DFT results

Crystal & Symmetry & System & Theory & Remark & Result \\
\hline
Ni$_2$Si (dinickel silicide) & Pnma & silicon atoms randomly occupying nickel lattice sites, c = 3.1/100 per lattice site, or 5% relative to Ni sites only & PBEsol & - & minimum interatomic distance r$_{min}$ for Si-Si pairs 2.39 Å; shortest Si–Ni distance 2.22 Å; minimum interatomic distance r$_{min}$ for Ni-Ni pairs 2.44 Å \\
β-trisilicon tetranitride & P6$_3$/m & Al$_\text{Si}$ center, charge state -1, free-carrier scattering neglected, defect concentration 1 × 10²⁰ cm⁻³ & HSE06 (partly with r²SCAN force constants) + T-matrix and Boltzmann transport & the same calculation in r2SCAN missed its lab check on dopants that give free carriers; the defect's scattering is probably a little low; this method makes the pure crystal's conductivity far too high & average phonon-defect relaxation rate 1/τ at 2 THz, force-constant change only 0.099 ns⁻¹; average phonon-defect relaxation rate 1/τ at 3 THz, force-constant change only 1.3 ns⁻¹; average phonon-defect relaxation rate 1/τ at 4 THz, force-constant change only 2.1 ns⁻¹; average phonon-defect relaxation rate 1/τ at 6 THz, force-constant change only 16 ns⁻¹; average phonon-defect relaxation rate 1/τ at 8 THz, force-constant change only 51 ns⁻¹; average phonon-defect relaxation rate 1/τ at 12 THz, force-constant change only 59 ns⁻¹ \\
the reaction MoOCl3* + SiH3* → MoOCl2* + SiH3Cl* on Mo(110) & - & - & RPBE//rev-vdW-DF2 & this method puts whole depositions too far uphill & reaction energy at infinite separation of the adsorbed species 0.18 eV \\
Si–N bond-breaking reaction between NH$_3$ and Si(OH)$_3$-NHSiH$_3$ (silicon nitride in the cluster approximation) under aqueous conditions & - & 3 extra explicit H2O, [etchant] = 1 M, associative pathway & ωB97M-V/SMD//B3LYP-D4 & this method missed its lab check & free energy of the pre-reaction complex with respect to the isolated reactants at 25 °C 12.8 kJ/mol; free energy of TS1 (Si–O formation with H transfer) relative to the isolated reactants at 25 °C 60.0 kJ/mol; ΔG(INT1, adduct) at 25 °C relative to separated reactants 53.0 kJ/mol; Gibbs free energy of the second transition state (H transfer) relative to the separated reactants at 25 °C 63.5 kJ/mol; free energy of intermediate 2 (an adduct) with respect to the isolated reactants at 25 °C 31.3 kJ/mol; Gibbs free energy of TS3 (Si-N bond formation) relative to the separated reactants at 25 °C 80.8 kJ/mol \\
monoclinic hafnium(IV) oxide & P2$_1$/c & Sc$_\text{Hf}$ center, charge state -1 & r²SCAN & such values missed their lab check, which had only other elements; the frozen core may make Hf's shifts 10 to 20% too large & Hf 4f binding energy shift relative to defect-free bulk in the initial-state approximation (single atom 3.3 Å from the defect centre) -0.28 eV; initial-state Hf 4f core-level binding energy shift relative to the pristine crystal, averaged over 4 atoms at 3.4 Å from the defect center (lower value of 2 inequivalent site types at that distance) -0.26 eV; initial-state Hf 4f core-level binding energy shift relative to the pristine crystal for an atom 3.4 Å from the defect center (higher value of 2 inequivalent site types at that distance) -0.22 eV; Hf 4f binding energy shift relative to defect-free bulk in the initial-state approximation (single atom 3.6 Å from the defect centre) -0.24 eV \\
adsorbate-free β-Ga$_2$O$_3$(010) & - & ligand transfer O* + SiF4 → O-SiF3* + F*, which hands F to a top Ga atom (originally bonded to 3 O), 1.37 nm² surface cell & ωB97M-V//r²SCAN+rVV10 & not checked against measurements; a higher saddle may lie on the way; the saddle covers only a later part of the step; the saddle covers only part of the step; the surface is metastable, as it has a lower form & E$_a$,rev 0.25 eV \\
the gas-phase reaction Sc(OMe)3 → ScH(OMe)2 + HCHO & - & - & ωB97M-V//PBE0-D3(BJ) & not checked against measurements & molar enthalpy of reaction, Δ_rH_m, at 298 K 260.5 kJ/mol; Gibbs free energy of reaction at 298 K and 1 bar 218 kJ/mol; Gibbs free energy of reaction at 500 K and 1 bar 186 kJ/mol; Gibbs free energy of reaction at 700 K and 1 bar 153 kJ/mol \\
clean W(110) & - & reaction Ta(NMe2)5 → Ta(NMe2)4* + NMe2* (Ta(NMe2)5 = pentakis(dimethylamido)tantalum) at a full inhibitor layer of aniline (bound by aniline → C6H6N* + ½ H2; 2.0 per nm²), less one molecule per cell,, 1.48 nm² supercell & optB88-vdW//r²SCAN+rVV10 & not checked against measurements; a lower path may exist & E$_{TS}$ relative to the separated reactants -0.36 eV; activation barrier from the adsorbed state 0.96 eV; ΔE‡ shift of the TS level by the inhibitor (inhibited − uninhibited, best site on each) 1.58 eV \\
extra H atom on the surface of free-standing puckered monolayer GeSe & - & - & r²SCAN+rVV10 & one charge is never the lowest in HSE06 (negative U); such values missed their lab check & (0/+) level relative to the valence band maximum 0.89 eV; (0/+) level's depth below the conduction band minimum 0.71 eV; Fermi-level position of the +1/0 charge-state transition, with the vacuum level as zero -4.09 eV; (-/0) level relative to the valence band maximum 0.76 eV; (-/0) level's depth below the conduction band minimum 0.85 eV; Fermi-level position of the 0/-1 charge-state transition, with the vacuum level as zero -4.23 eV \\
[1$\bar{2}$10]-tilt symmetric grain boundary on (10$\bar{1}$3) in hcp-Re & - & - & r²SCAN & this method missed its lab check & E$_{GB}$ 0.571 J m⁻²; excess volume divided by interface area, δV 0.07 Å \\
Si$_{0.5}$Ge$_{0.5}$(100)-(2×1) slab with every dimer atom bonded to a single F & - & etch step F2(g) → F (on a further Ge) + F (on its neighbour Ge and a further Ge), with the surface's Ge-Ge parted (the first reaction of F2 near the Si-Ge back bond of (*Ge)(*Si)SiF2; once the site has reacted with 1 F2), site where one silicon atom initially binds F, F, Si and Ge at 1.59, 1.59, 2.34 and 2.38 Å respectively, in-plane cell area 1.22 nm² & transition-state theory on HSE06-D3(BJ)//r²SCAN+rVV10 & r2SCAN+rVV10 missed its lab check on barriers; another bond may react more easily; one random arrangement of the alloy; the saddle may be that of another motion & log10 r (r in s⁻¹ per free site) from the gas phase at 1 Torr, 25 °C 1.8; log10 r (r in s⁻¹ per free site) from the gas phase at 1 Torr, 250 °C 2.4; log10 r (r in s⁻¹ per free site) from the gas phase at 1 Torr, 600 °C 2.9 \\
hexagonal La2O3 & P-3m1 & Mn on La's site, net spin 2 μB at charge +4 and 1 μB at charge +3 & HSE06 & the spin is unsure; may be a broken-symmetry spin state; such energies were too low in their lab check & E$_{em}$^vert (e⁻ capture, initial q = +4) 3.66 eV \\
rhombohedral perovskite lanthanum aluminium oxide & - & As$_\text{Al}$ center, at the chemical-potential limit giving the lowest formation energy, Δμ(As) = 0 eV, Δμ(Al) = -4.77 eV (elemental references) & r²SCAN with HSE06 band edges & not checked against measurements & energy of formation for net charge +2 with the electron chemical potential at the VBM -4.06 eV; energy of formation for net charge +1 with the electron chemical potential at the VBM 0.07 eV; energy of formation for net charge 0 with the electron chemical potential at the VBM 3.42 eV; formation energy (E$_F$ = E$_g$/2) 1.26 eV \\
gas-phase reaction Ge(OEt)4 → GeH(OEt)3 + MeCHO & - & - & r²SCAN-D4//PBE0-D3(BJ) & not checked against measurements & molar enthalpy of reaction, Δ_rH_m, at 298 K 110.1 kJ/mol \\
amorphous InGaZnO4 of low density (4.75 g/cm³) & - & O atom (bonded to 3 Ga; 3.39 Å from the defect) at an O vacancy (charge 0; the missing O was bonded to 1 In, 1 Ga and 1 Zn; nearest metals In at 1.5 Å, Zn at 1.7 Å, Ga at 2.7 Å, Zn at 2.9 Å and Zn at 3.5 Å) & HSE06 on r²SCAN geometries & such values missed their lab check; a learned potential made the glass; includes a lasting rearrangement of the glass & ¹⁷O NMR quadrupolar coupling parameter C_Q 3.18 MHz \\
wurtzite aluminium nitride & - & Sc$_\text{Al}$ center, electrically neutral, 1x10^20 defects/cc & HSE06 (partly with r²SCAN force constants) + T-matrix and Boltzmann transport & the same calculation in r2SCAN missed its lab check & mean phonon-defect scattering rate τ⁻¹ at 2 THz from the mass perturbation V$_M$ alone 0.055 ns⁻¹; mean phonon-defect scattering rate τ⁻¹ at 3 THz from the mass perturbation V$_M$ alone 0.32 ns⁻¹; mean phonon-defect scattering rate τ⁻¹ at 4 THz from the mass perturbation V$_M$ alone 1.2 ns⁻¹; mean phonon-defect scattering rate τ⁻¹ at 6 THz from the mass perturbation V$_M$ alone 14 ns⁻¹; mean phonon-defect scattering rate τ⁻¹ at 8 THz from the mass perturbation V$_M$ alone 35 ns⁻¹; mean phonon-defect scattering rate τ⁻¹ at 12 THz from the mass perturbation V$_M$ alone 27 ns⁻¹ \\